compound, case, functional, remark, "EB(Ir 4f7/2) (EF = 0, calibrated to one experimental line) [eV]", XPS chemical shift of Ir 4f7/2 from the substrate component [eV]
bare Ir(111), "surface Ir atom (bonded to H and 9 Ir, and to C of the adsorbate; 0.2 Å above the adsorbate-free surface's top heavy atom) beside the adsorbed product of the step Me* → CH2* + H* (earlier: Me is adsorbed alone), coverage 0.98 per nm²", RPBE ΔSCF on r2SCAN+rVV10 geometries, the product may have lower forms, 60.62, -0.19